Compound & Case & Functional & Remark & Result \\
\hline
HCOOH* → COOH* + H* on Rh(111) precovered with 1.3 hfac nm⁻² & 1.57 nm² cell, hfac: hexafluoroacetylacetonate & r²SCAN+rVV10//rev-vdW-DF2 & the same calculation in rev-vdW-DF2 missed its lab check on clean surfaces' barriers; the slab's lower magnetic state isn't used & transition-state energy relative to the adsorbed reactant 0.45 eV; activation energy of the reverse reaction from the separately adsorbed products 1.19 eV \\
N$_{2}$H$_{4}$(ads) → 2 NH$_{2}$(ads) on Mo(110) with 5.3 preadsorbed Cl atoms per nm² & in-plane cell area 1.12 nm² & rev-vdW-DF2 & this method missed its lab check on clean surfaces' barriers; the layer rearranges into a higher form than its reference, and a lower one may exist & transition-state energy relative to the adsorbed reactant 0.27 eV; activation energy of the reverse reaction from the separately adsorbed products 2.56 eV; ΔE$_{TS}$ relative to the clean surface (gas-phase reference for both) 0.26 eV \\
elementary step CH$_{2}$CHCH$_{2}$* → CH$_{2}$CHCH* + H* at the N/Ti-terminated (100) surface of TiN & - & r²SCAN+rVV10//rev-vdW-DF2 & the same calculation in rev-vdW-DF2 missed its lab check & transition-state energy relative to the adsorbed reactant 1.95 eV \\
the reaction Ir(CH2CHCHCH2)(Cp)* → Ir(Cp)* + CH2CHCHCH2* on Ir(211) precovered with 1.6 (Cp) per nm² & 1.82 nm² cell & rev-vdW-DF2 & this method missed its lab check on clean surfaces' barriers; the barrier may be too high, as the path starts above the reactants' lowest state & transition-state energy relative to the adsorbed reactant 0.76 eV; E$_{a}$,app (from the gas-phase reactant) -3.05 eV; ΔE$_{TS}$ relative to the clean surface (gas-phase reference for both) 1.25 eV \\
the reaction CH3CH* → CH3* + CH* on Al-terminated D023-ZrAl3(110) & - & rev-vdW-DF2 & this method missed its lab check & transition-state energy relative to the adsorbed reactant 1.82 eV \\
I elimination from adsorbed cyclo[CH(SiI$_{3}$)CHCHCHCH] to cyclo[CH(SiI$_{2}$)CHCHCHCH]* and I* on the tetragonal MoSi$_{2}$(110) surface terminated by both Mo and Si & - & rev-vdW-DF2 & this method missed its lab check; an earlier saddle may be higher & transition-state energy relative to the adsorbed reactant 0.18 eV; E$_{a}$,app (from the gas-phase reactant) -2.83 eV \\
step Ru(acac)2(CO)$_{2}$* → Ru(CH$_{3}$C(O)CHC(CH$_{2}$)O)(acac)(CO)$_{2}$* + H* on the (0001) face of ruthenium precovered by 15.7 Zn atoms per nm² & 1.59 nm² cell, acac: acetylacetonate & rev-vdW-DF2 & this method missed its lab check on clean surfaces' barriers & transition-state energy relative to the adsorbed reactant 1.59 eV; E$_{a}$,app (from the gas-phase reactant) 1.09 eV \\
carbon-depositing step CCO* → CO* + C* on mixed aluminum/ruthenium-terminated RuAl(110) & - & rev-vdW-DF2 & this method missed its lab check & transition-state energy relative to the adsorbed reactant 0.40 eV \\
reaction Hf(CH3O)(MeCp)2(CH3)(NH)* → Hf(CH3O)(MeCp)2(NH)* + CH3* on Hf/N-terminated HfN(100) & - & RPBE//rev-vdW-DF2 & - & transition-state energy relative to the adsorbed reactant 0.61 eV \\
C$_{2}$H$_{5}$* → CH$_{3}$CH* + H* step on the (101) face of Al/Cu-terminated θ-CuAl$_{2}$ & - & rev-vdW-DF2 & this method missed its lab check & transition-state energy relative to the adsorbed reactant 1.26 eV \\
Hf(CH$_{2}$)(CH$_{3}$)* dissociation into Hf(CH$_{3}$)* + CH$_{2}$* on the silicon-terminated (210) surface of HfSi (b < c < a setting) & - & optB88-vdW//rev-vdW-DF2 & the same calculation in rev-vdW-DF2 missed its lab check & transition-state energy relative to the adsorbed reactant 1.14 eV \\
SiFI3* → SiI3* + F* on Co/Si-terminated CoSi2(110) & - & rev-vdW-DF2 & this method missed its lab check; the path may rise further; only an estimate, as no saddle converged; further bonds break past the saddle & transition-state energy relative to the adsorbed reactant 0.00 eV; E$_{a}$,app (from the gas-phase reactant) -1.04 eV \\